Within DFT-PBE, a neutral Ti-on-V antisite in VTiSi2 (Pmmm) (32-atom cell) is found to have an average outward relaxation of the first-neighbor shell around the defect of 0.035 angstrom and a maximum host-atom displacement of 0.052 angstrom. Within DFT-PBE, the point defect V_Ru⁰ in ZrRuNiSi2 (I-4m2) (25-atom simulation cell) is found to have an average outward relaxation of the first-neighbor shell around the defect of -0.214 angstrom and a maximum host-atom displacement of 0.214 angstrom. Within rev-vdW-DF2, the point defect V_Ge⁰ (next to 6 Br) in Ge3Br2I4 (P-3m1) (36-atom simulation cell) is found to have an average outward relaxation of the first-neighbor shell around the defect of 0.064 angstrom and a maximum host-atom displacement of 0.169 angstrom. Within DFT-PBE, the point defect Ge_Si⁰ (6-fold site) in Ge3Si3N8 (R-3m) (28-atom simulation cell) is found to have an average outward relaxation of the first-neighbor shell around the defect of 0.064 angstrom and a maximum host-atom displacement of 0.068 angstrom. The point defect V_Al⁰ in GaAlAsSb (R3m) (28-atom simulation cell) was studied in DFT-PBE, where its average outward relaxation of the first-neighbor shell around the defect equals -0.356 angstrom and its maximum host-atom displacement equals 0.405 angstrom. The point defect Ni_Mn⁰ in beta-NiMn (32-atom simulation cell) was studied in DFT-PBE, where its average outward relaxation of the first-neighbor shell around the defect equals 0.023 angstrom and its maximum host-atom displacement equals 0.056 angstrom. The point defect Ir_B⁰ (next to 1 Cu, 4 Ir and 2 Pd) in Ir2PdCuB2 (Cc) (24-atom simulation cell) was studied in DFT-PBE, where its average outward relaxation of the first-neighbor shell around the defect equals 0.217 angstrom and its maximum host-atom displacement equals 0.685 angstrom. Within DFT-PBE, the point defect V_Cd⁰ (site 1 of 2) in Cd2HfZrO6 (R3) (30-atom simulation cell) is found to have an average outward relaxation of the first-neighbor shell around the defect of 0.183 angstrom and a maximum host-atom displacement of 0.300 angstrom. Within DFT-PBEsol, a neutral N vacancy (next to 3 Al and 1 Ga) in GaAlN2 (P3m1) (36-atom cell) is found to have an average outward relaxation of the first-neighbor shell around the defect of -0.022 angstrom and a maximum host-atom displacement of 0.084 angstrom. Within DFT-PBEsol, a neutral P vacancy in GaP (R-3m) (under +0.75% of biaxial strain in the (0001) plane, 28-atom cell) is found to have an average outward relaxation of the first-neighbor shell around the defect of -0.230 angstrom and a maximum host-atom displacement of 0.460 angstrom. Within DFT-PBEsol, the point defect V_Ba⁰ (8-fold site) in Ba3SnS5 (I4/mcm) (36-atom simulation cell) is found to have an average outward relaxation of the first-neighbor shell around the defect of 0.110 angstrom and a maximum host-atom displacement of 0.251 angstrom. The point defect V_Al⁰ (site 2 of 4) in Al4TeSeS2 (P3m1) (32-atom simulation cell) was studied in PBE+D3(BJ), where its average outward relaxation of the first-neighbor shell around the defect equals 0.042 angstrom and its maximum host-atom displacement equals 0.496 angstrom. The point defect C_N⁰ in Hf2Zr2C3N (R3m) (32-atom simulation cell) was studied in DFT-r2SCAN, where its average outward relaxation of the first-neighbor shell around the defect equals -0.014 angstrom and its maximum host-atom displacement equals 0.021 angstrom. The point defect v_V⁰ in VAl3O6 (R3) (40-atom simulation cell) was studied in DFT-PBE, where its average outward relaxation of the first-neighbor shell around the defect equals 0.122 angstrom and its maximum host-atom displacement equals 0.349 angstrom. The point defect Al_P⁰ (site 4 of 6) in GaAlP2 (P3m1) (36-atom simulation cell) was studied in DFT-PBEsol, where its average outward relaxation of the first-neighbor shell around the defect equals 0.147 angstrom and its maximum host-atom displacement equals 0.165 angstrom. The point defect V_B⁰ (next to 4 N) in B3N2P (P3m1) (24-atom simulation cell) was studied in DFT-r2SCAN, where its average outward relaxation of the first-neighbor shell around the defect equals 0.198 angstrom and its maximum host-atom displacement equals 0.203 angstrom. The point defect V_Pd⁰ (14-fold site) in Pd3AuSn2 (P-3m1) (36-atom simulation cell) was studied in DFT-PBEsol, where its average outward relaxation of the first-neighbor shell around the defect equals -0.037 angstrom and its maximum host-atom displacement equals 0.161 angstrom. Within r²SCAN+D3(BJ), the point defect V_Se⁰ (next to 3 Hf) in HfTiSe2Te2 (P3m1) (24-atom simulation cell) is found to have an average outward relaxation of the first-neighbor shell around the defect of -0.005 angstrom and a maximum host-atom displacement of 0.034 angstrom. Within DFT-PBEsol, a neutral Sn vacancy (6-fold site) in spinel Sn3N4 (Fd-3m) (28-atom cell) is found to have an average outward relaxation of the first-neighbor shell around the defect of 0.151 angstrom and a maximum host-atom displacement of 0.156 angstrom. Within DFT-PBEsol, a neutral Hf vacancy in HfZrO4 (P21/m) (24-atom cell) is found to have an average outward relaxation of the first-neighbor shell around the defect of 0.256 angstrom and a maximum host-atom displacement of 0.444 angstrom. A neutral Mn vacancy (next to 4 Fe and 8 Mn) in Mn5Fe3 (I4/mmm) (32-atom cell) was studied in DFT-PBEsol (remark: doubtful), where its average outward relaxation of the first-neighbor shell around the defect equals -0.032 angstrom and its maximum host-atom displacement equals 0.059 angstrom. Within DFT-PBEsol, a neutral Zr-on-Te antisite in Li2ZrTeO6 (R3) (40-atom cell) is found to have an average outward relaxation of the first-neighbor shell around the defect of 0.130 angstrom and a maximum host-atom displacement of 0.185 angstrom. The point defect As_Ga⁰ (site 2 of 5) in Ga5AlAs6 (P1) (24-atom simulation cell) was studied in DFT-PBEsol, where its average outward relaxation of the first-neighbor shell around the defect equals 0.087 angstrom and its maximum host-atom displacement equals 0.127 angstrom. Within DFT-r2SCAN, the point defect S_Ag⁰ in Na3AgS2 (Ibam) (24-atom simulation cell) is found to have an average outward relaxation of the first-neighbor shell around the defect of 0.208 angstrom and a maximum host-atom displacement of 0.360 angstrom. The point defect Li_Hf⁰ in Li2HfMoO6 (R3) (40-atom simulation cell) was studied in DFT-PBEsol, where its average outward relaxation of the first-neighbor shell around the defect equals 0.098 angstrom and its maximum host-atom displacement equals 0.260 angstrom. The point defect V_Si⁰ in BaTlSiH (P3m1) (36-atom simulation cell) was studied in DFT-PBEsol, where its average outward relaxation of the first-neighbor shell around the defect equals -0.320 angstrom and its maximum host-atom displacement equals 0.321 angstrom. Within DFT-r2SCAN, the point defect V_In⁰ (site 5 of 6) in In3As2Sb (P1) (24-atom simulation cell) is found to have an average outward relaxation of the first-neighbor shell around the defect of -0.159 angstrom and a maximum host-atom displacement of 0.234 angstrom. Within DFT-PBE, a neutral Hf-on-Os antisite in HfOs (R-3m) (under +2% of biaxial strain in the (111) plane, 32-atom cell) is found to have an average outward relaxation of the first-neighbor shell around the defect of 0.067 angstrom and a maximum host-atom displacement of 0.071 angstrom. Within PBE+D3(BJ), a neutral Se-on-Mo antisite in WMoSe4 (P-3m1) (36-atom cell) is found to have an average outward relaxation of the first-neighbor shell around the defect of 0.152 angstrom and a maximum host-atom displacement of 0.201 angstrom. Within DFT-PBE, a neutral P vacancy (site 2 of 3) in B3Al3P5As (Pmm2) (24-atom cell) is found to have an average outward relaxation of the first-neighbor shell around the defect of 0.447 angstrom and a maximum host-atom displacement of 0.448 angstrom. Within PBE+D3(BJ), the point defect Se_Mo⁰ (site 1 of 4) in Mo4SSe7 (Pm) (24-atom simulation cell) is found to have an average outward relaxation of the first-neighbor shell around the defect of 0.093 angstrom and a maximum host-atom displacement of 0.200 angstrom. The point defect Hg_Se⁰ in HgZnSeTe (R3m) (28-atom simulation cell) was studied in DFT-PBEsol, where its average outward relaxation of the first-neighbor shell around the defect equals 0.170 angstrom and its maximum host-atom displacement equals 0.402 angstrom.